Cd3IBr5 (space group Cm, No. 8) / HSE06+D3 / net magnetic moment μ 0.0 μB per atom
AuGaSiSe4 (space group I-4, No. 82) / r2SCAN / net magnetic moment μ 0.0 μB per atom
Sm2ThAlC (space group P4/mmm, No. 123) / r2SCAN (remark: 4f moments left out) / net magnetic moment μ 0.0 μB per atom
ZrNb3Al2C2 (space group P3m1, No. 156) / PBEsol / net magnetic moment μ 0.0 μB per atom
RbInO2 (space group R-3m, No. 166) / r²SCAN+rVV10 / net magnetic moment μ 0.0 μB per atom
Lu2Al (space group P6_3/mmc, No. 194) / r²SCAN+rVV10 / net magnetic moment μ 0.0 μB per atom
RbBi2O2F3 (space group Cmcm, No. 63) / r2SCAN / net magnetic moment μ 0.0 μB per atom
HgIn2S2 (space group P-3m1) / r²SCAN+rVV10 / net magnetic moment μ 0.0 μB per atom
CaCoSi (space group P4/nmm, No. 129) / r2SCAN / net magnetic moment μ 0.0 μB per atom
LaTh (space group P4/mmm, No. 123) / r2SCAN / net magnetic moment μ 0.0 μB per atom
Y2ZnN2S (space group R3m, No. 160) / r2SCAN / net magnetic moment μ 0.0 μB per atom
ZnAlAsTe (space group R3m, No. 160) / r²SCAN+rVV10 / net magnetic moment μ 0.0 μB per atom
KNaTeO3 (space group R3) / r²SCAN+rVV10 / net magnetic moment μ 0.0 μB per atom
MgIn3AsTe4 (space group Cm, No. 8) / PBE / net magnetic moment μ 0.0 μB per atom
BeAl2Se4 (space group Fd-3m, No. 227) / r²SCAN+rVV10 / net magnetic moment μ 0.0 μB per atom
HfPd5 (space group Cmmm, No. 65) / r2SCAN / net magnetic moment μ 0.0 μB per atom
Cs2Sn2O3 (space group Pmmn, No. 59) / r2SCAN / net magnetic moment μ 0.0 μB per atom
magnesium dibromide (MgBr2) (space group P-3m1, No. 164) / r²SCAN+rVV10 / net magnetic moment μ 0.0 μB per atom
RbKTe2 (space group Pmc2_1, No. 26) / r²SCAN+rVV10 / net magnetic moment μ 0.0 μB per atom
KLi2PS4 (space group I-42m, No. 121) / r2SCAN / net magnetic moment μ 0.0 μB per atom
LaSbSe (space group P4/nmm, No. 129) / rev-vdW-DF2 / net magnetic moment μ 0.0 μB per atom
Th3Pa2Sb4 (space group P6_3/mcm, No. 193) / r²SCAN+rVV10 (remark: the magnetic order is undecided) / net magnetic moment μ 0.0 μB per atom
Mn2Be (space group I4/mcm, No. 140) / r2SCAN / net magnetic moment μ 0.0 μB per atom
magnesium difluoride (MgF2) (space group I4_1/amd, No. 141) / r2SCAN / net magnetic moment μ 0.0 μB per atom